[LC-ωPBE-D3(BJ)/SMD//B3LYP-D4 with no outer waters] ligand exchange [Ni(H2O)6]²⁺ + C6H12NO4⁻ ⇄ [Ni(C6H12NO4)(H2O)2]⁺ + 4 H2O in aqueous medium, ligand, in any protonation state: bicinate (remark: the same calculation in ωB97M-V/SMD missed its lab check; the method's mean absolute error on like measurements is 8.8 log units): log10 of the binding constant at 25 °C = 21.3
[PBE0-D3(BJ)/SMD//B3LYP-D4 with 12 explicit outer waters] [Ni(H2O)6]^2+ + C2H3N3 <=> [Ni(C2H3N3)(H2O)5]^2+ + H2O (aqueous), ligand, in any protonation state: 1,2,4-triazole (remark: the same calculation in ωB97M-V/SMD missed its lab check; the method's mean absolute error on like measurements is 2.2 log units): log10 of the binding constant at 25 °C = 4.7
[DLPNO-CCSD(T)/CBS//B3LYP-D4 plus ωB97M-V/SMD solvation with no outer waters] the aqueous equilibrium [Hg(H2O)6]²⁺ + NH3 ⇌ [Hg(NH3)(H2O)5]²⁺ + H2O (remark: the same calculation in ωB97M-V/SMD missed its lab check; the method's mean absolute error on like measurements is 9.5 log units): log10 of the binding constant at 25 °C = 11.5
[ωB97M-V/C-PCM//B3LYP-D4 with no outer waters] [Ru(H2O)6]^2+ + C3H4N2 <=> [Ru(C3H4N2)(H2O)5]^2+ + H2O (aqueous), ligand, in any protonation state: imidazole (remark: the same calculation in ωB97M-V/SMD missed its lab check): log10 of the binding constant at 25 °C = 10.0
[ωB97M-V/C-PCM//B3LYP-D4 with no outer waters] reaction [La(H2O)9]³⁺ + F⁻ ⇌ [LaF(H2O)8]²⁺ + H2O in aqueous solution (remark: the same calculation in ωB97M-V/SMD missed its lab check): log10 of the binding constant at 25 °C = 18.7
[PBE0-D3(BJ)/SMD//B3LYP-D4 with 12 explicit outer waters] the aqueous equilibrium [Ce(H2O)8]³⁺ + SO4²⁻ ⇌ [Ce(SO4)(H2O)7]⁺ + H2O, ligand, in any protonation state: sulfate (remark: the same calculation in ωB97M-V/SMD missed its lab check; the method's mean absolute error on like measurements is 2.2 log units): log10 of the binding constant at 25 °C = 6.3
[PBE0-D3(BJ)/SMD//B3LYP-D4 with 12 explicit outer waters] the aqueous equilibrium [Cu(NO3)(H2O)5]⁺ + NO3⁻ ⇌ [Cu(NO3)2(H2O)4] + H2O, ligand, in any protonation state: nitrate (remark: the same calculation in ωB97M-V/SMD missed its lab check; the method's mean absolute error on like measurements is 2.2 log units): log10 of the binding constant at 25 °C = 1.5
[ωB97M-V/SMD//B3LYP-D4 with no outer waters] coordination of the CH2N5⁻ anion to [Co(CH2N5)(H2O)5]⁺ in water to yield neutral [Co(CH2N5)2(H2O)4] and release one H2O, ligand, in any protonation state: 5-aminotetrazolate (remark: this method missed its lab check; the method's mean absolute error on like measurements is 8.1 log units): log10 of the binding constant at 25 °C = 4.5, standard Gibbs energy of reaction at 25 °C = -25.5 kJ/mol
[ωB97M-V/SMD//B3LYP-D4 with no outer waters] reaction [CeF(H2O)7]³⁺ + F⁻ ⇌ [CeF2(H2O)6]²⁺ + H2O in aqueous solution (remark: this method missed its lab check; the method's mean absolute error on like measurements is 8.1 log units): log10 of the binding constant at 25 °C = 26.9, standard Gibbs energy of reaction at 25 °C = -153.8 kJ/mol
[LC-ωPBE-D3(BJ)/SMD//B3LYP-D4 with no outer waters] the aqueous equilibrium [Ni(H2O)6]²⁺ + C3H3NS ⇌ [Ni(C3H3NS)(H2O)5]²⁺ + H2O, ligand, in any protonation state: thiazole (remark: the same calculation in ωB97M-V/SMD missed its lab check; the method's mean absolute error on like measurements is 8.8 log units): log10 of the binding constant at 25 °C = 4.1
[PBE0-D3(BJ)/SMD//B3LYP-D4 with 12 explicit outer waters] substitution of Cl⁻ for H2O in [InCl2(H2O)4]⁺ to form [InCl3(H2O)3] in aqueous solution (remark: the same calculation in ωB97M-V/SMD missed its lab check; the method's mean absolute error on like measurements is 2.2 log units): log10 of the binding constant at 25 °C = -3.5
[ωB97M-V/C-PCM//B3LYP-D4 with no outer waters] the aqueous equilibrium [CeF2(H2O)6]⁺ + F⁻ ⇌ [CeF3(H2O)3] + 3 H2O (remark: the same calculation in ωB97M-V/SMD missed its lab check): log10 of the binding constant at 25 °C = 12.3